Calculated properties

compound & space group & case & theory & remark & result & measured \\
\hline
stannite copper zinc germanium sulfide & I$\bar{4}$2m & - & r2SCAN50 & - & calculated band gap 4.75 eV & band gap 2.25 eV (stannite, 300 K, direct) \\
Rb$_2$AgAlI$_6$ & Fm$\bar{3}$m & - & PBEsol & without LO-TO splitting & top zone-centre optical mode 225 cm-1 & - \\
In$_2$Ga$_4$N$_3$Sb$_3$ & P3m1 & - & r²SCAN & - & mean density of states in a window of roughly ±0.4 eV centred on E$_F$ 0.162 states/eV per atom & - \\
GaAl4N5 & I4/m & +1% uniaxial strain along [001] & r²SCAN & without LO-TO splitting & top zone-centre optical mode 722 cm-1 & - \\
SrGa$_2$Te$_4$ & Cccm & - & r²SCAN & - & ΔH$_f$ -0.89 eV per atom & - \\
HfTa2Nb3C6 & P4mm & - & HSE03+SOC & - & mean density of states in a window of roughly ±0.4 eV centred on E$_F$ 0.292 states/eV per atom & - \\
Zr2Ru & I4/mmm & - & r²SCAN & - & calculated band gap 0.00 eV & - \\
ZrTi$_2$B$_6$ & R$\bar{3}$m & - & r²SCAN & without LO-TO splitting & top zone-centre optical mode 874 cm-1 & - \\
zirconium diselenide & R3m & constrained to the MoSe$_2$ lattice & r²SCAN & - & mean density of states in a window of roughly ±0.2 eV centred on E$_F$ 0.283 states/eV per atom; ⟨v$_F$⟩ 2.668 10⁵ m/s & - \\
Li2ScTlS2Se2 & P1 & -2.25% uniaxial strain along [010], other dimensions held & evGW0@r2SCAN & - & calculated band gap 3.30 eV & - \\
In$_5$Ga$_2$As$_3$Sb$_4$ & R3m & - & LC-ωPBE & - & calculated band gap 3.13 eV & - \\
NaInP$_2$Se$_3$S$_3$ & P1 & constrained to the NaAlP$_2$Se$_3$S$_3$ lattice & HSE06+D3 & - & lowest q = 0 optical phonon frequency ν$_{opt}$ (minus sign if imaginary) 39.80 cm-1 & - \\
Al$_2$Si$_2$O$_7$ & C2/m & - & rev-vdW-DF2 & - & atomic volume 9.9 A^3/atom & - \\
Al$_3$Ge & Pm$\bar{3}$m & - & PBEsol & - & B$_0$ 77 GPa & - \\
MgZn$_5$S$_6$ & Pmm2 & - & PBEsol & without LO-TO splitting & top zone-centre optical mode 371 cm-1 & - \\
Rh6SnSb & Fm-3m & - & r²SCAN & - & λ$_{ep}$ 0.482; electron MFP at 300 K 4.874 nm & - \\
Cd2N2SeS5 & P1 & - & r2SCAN+D3(BJ) & - & atomic volume 18.7 A^3/atom & - \\
Ba4CaO5 & I4/m & - & SevenNet-l3i5 (machine-learned potential) & - & atomic volume 20.5 A^3/atom & - \\
Sn$_3$Si$_4$C$_3$ & Cm & - & r²SCAN & - & ΔH$_f$ 0.37 eV per atom & - \\
CuO & P42/mmc & - & r²SCAN & - & ΔH$_f$ -0.71 eV per atom & CuO (C2/c): formation enthalpy -157 kJ/mol (298 K) \\
BaSr$_2$CdTe$_4$ & Cmmm & - & BLYP & - & calculated smallest valence-to-conduction band gap at the same k-point 0.784 eV & - \\
ZnIn$_2$SiO$_6$ & R3 & - & WC & - & atomic volume 10.7 A^3/atom & - \\
TiAg$_2$ & P4/nmm & - & OFR2 & - & ΔH$_f$ -0.03 eV per atom & - \\
CsZnAs & P6$_3$/mmc & - & PET-OMat-S (machine-learned potential) & without LO-TO splitting & top zone-centre optical mode 209 cm-1 & - \\